monoclinic zirconium dioxide, (Nb_Zr + O_i) complex, q = -2, S = 1/2, approximately C1 symmetry
functional: HSE06
total net spin on niobium atoms: 0.78 electrons
total net spin on oxygen atoms: 0.18 electrons
total net spin on zirconium atoms: 0.04 electrons